Simulation summary

HISS run on Ge on In's site near the interface of amorphous HfO2 on amorphous In2O3, 3.1 Å into the amorphous In2O3 from interface 1 (remark: one site in one model; a metastable level in HSE06; includes a wider rearrangement of the stack; the same calculation in HSE06 missed its lab check) finished: thermodynamic charge-state transition energy (+2/+1) measured from the valence band top of amorphous In2O3 = 1.19 eV